DFT results

- gas-phase reaction Ir(Me-amd)(CO)<sub>2</sub> + Cl → Ir(CH<sub>3</sub>NC(CH<sub>2</sub>)NCH<sub>3</sub>)(CO)<sub>2</sub> + HCl, Me-amd: N,N'-dimethylacetamidinate: ωB97X-D3(BJ) Ir Hirshfeld charge (first product) 0.07 e, r_Cl–H (new bond in product 2) 1.28 Å, Mayer bond order of the new Cl-H bond in the second product 0.99, partial atomic charge of chlorine in the second product (Hirshfeld method) -0.13 e